Computed values

Calculations on NiFeF$_6$ in P-1 with r2SCAN+U yield an E$_{AFM}$ − E$_{FM}$ at the same geometry of -34.9 meV per magnetic atom, a change in E$_{AFM}$ − E$_{FM}$ per 1% volume expansion of 0.02 meV per magnetic atom, a relative volume difference between parallel and antiparallel spin alignments (parallel minus antiparallel) of 0.02 % and a ratio of magnetic moment magnitudes, parallel to antiparallel spin order of 1.01.
Calculations on Cs$_2$NiF$_5$ in P4/mmm with r2SCAN+U yield an E$_{AFM}$ − E$_{FM}$ at the same geometry of -66.2 meV per magnetic atom, a change in E$_{AFM}$ − E$_{FM}$ per 1% volume expansion of 0.44 meV per magnetic atom, a relative volume difference between parallel and antiparallel spin alignments (parallel minus antiparallel) of 0.17 %, a ratio of magnetic moment magnitudes, parallel to antiparallel spin order of 1.04, a proportion of the energy gain from antiparallel spin ordering removed by expanding the cell volume by 1% of 0.7 % and an E(FM) − E(AFM) with both orders on one fixed structure of 66 meV per magnetic atom.
Calculations on TiFe$_2$Ir in F-43m with r2SCAN yield an E$_{AFM}$ − E$_{FM}$ at the same geometry of 138.4 meV per magnetic atom, a change in E$_{AFM}$ − E$_{FM}$ per 1% volume expansion of -0.08 meV per magnetic atom, a relative volume difference between parallel and antiparallel spin alignments (parallel minus antiparallel) of -0.04 % and a ratio of magnetic moment magnitudes, parallel to antiparallel spin order of 1.16.
Calculations on NiRuF6 in R-3 with r2SCAN+U yield an E$_{AFM}$ − E$_{FM}$ at the same geometry of -14.2 meV per magnetic atom, a change in E$_{AFM}$ − E$_{FM}$ per 1% volume expansion of 1.06 meV per magnetic atom, a relative volume difference between parallel and antiparallel spin alignments (parallel minus antiparallel) of 0.92 %, a ratio of magnetic moment magnitudes, parallel to antiparallel spin order of 1.02, a magnitude of the shift in the ferromagnetic stabilization energy relative to antiparallel order for a 1% larger cell volume of 1.06 meV per magnetic atom and a magnitude of the critical volume strain for the energy crossover of the two magnetic orderings of 11.8 %.
With r2SCAN+U, we obtain for Sr$_3$Pb$_2$Mn$_5$O$_{15}$ in R-3m an E$_{AFM}$ − E$_{FM}$ at the same geometry of -59.9 meV per magnetic atom, a change in E$_{AFM}$ − E$_{FM}$ per 1% volume expansion of 3.19 meV per magnetic atom, a ratio of magnetic moment magnitudes, parallel to antiparallel spin order of 1.03, a relative volume difference between parallel and antiparallel spin alignments (parallel minus antiparallel) of 0.61 %, a magnitude of the shift in the ferromagnetic stabilization energy relative to antiparallel order for a 1% larger cell volume of 3.19 meV per magnetic atom and a magnitude of the critical volume strain for the energy crossover of the two magnetic orderings of 18.3 %.
Calculations on NaCrON in I212121 with r2SCAN+rVV10 yield an E$_{AFM}$ − E$_{FM}$ at the same geometry of 11.9 meV per magnetic atom, a change in E$_{AFM}$ − E$_{FM}$ per 1% volume expansion of -0.50 meV per magnetic atom, a relative volume difference between parallel and antiparallel spin alignments (parallel minus antiparallel) of -0.19 % and a ratio of magnetic moment magnitudes, parallel to antiparallel spin order of 1.04.
With r2SCAN+U, we obtain for Ag$_2$CoCrO$_4$ in P-3m1 an E$_{AFM}$ − E$_{FM}$ at the same geometry of -29.0 meV per magnetic atom, a change in E$_{AFM}$ − E$_{FM}$ per 1% volume expansion of 4.51 meV per magnetic atom, a relative volume difference between parallel and antiparallel spin alignments (parallel minus antiparallel) of 0.46 %, a ratio of magnetic moment magnitudes, parallel to antiparallel spin order of 1.02, a proportion of the energy gain from antiparallel spin ordering removed by expanding the cell volume by 1% of 15.6 % and an E(FM) − E(AFM) with both orders on one fixed structure of 29 meV per magnetic atom.
With r2SCAN, we obtain for FeCoBe4 in F-43m an E$_{AFM}$ − E$_{FM}$ at the same geometry of 88.3 meV per magnetic atom, a change in E$_{AFM}$ − E$_{FM}$ per 1% volume expansion of 0.93 meV per magnetic atom, a relative volume difference between parallel and antiparallel spin alignments (parallel minus antiparallel) of 0.36 % and a ratio of magnetic moment magnitudes, parallel to antiparallel spin order of 1.10.
With r2SCAN, we obtain for MnAuSb in F-43m an E$_{AFM}$ − E$_{FM}$ at the same geometry of -41.2 meV per magnetic atom, a change in E$_{AFM}$ − E$_{FM}$ per 1% volume expansion of 2.11 meV per magnetic atom, a ratio of magnetic moment magnitudes, parallel to antiparallel spin order of 1.04 and a relative volume difference between parallel and antiparallel spin alignments (parallel minus antiparallel) of 0.59 %.
With r2SCAN+U, we obtain for Tl$_2$ZnNiF$_6$ in P4/mmm an E$_{AFM}$ − E$_{FM}$ at the same geometry of -22.1 meV per magnetic atom, a change in E$_{AFM}$ − E$_{FM}$ per 1% volume expansion of 0.72 meV per magnetic atom, a ratio of magnetic moment magnitudes, parallel to antiparallel spin order of 1.01, a relative volume difference between parallel and antiparallel spin alignments (parallel minus antiparallel) of 0.09 %, a proportion of the energy gain from antiparallel spin ordering removed by expanding the cell volume by 1% of 3.3 % and an E(FM) − E(AFM) with both orders on one fixed structure of 22 meV per magnetic atom.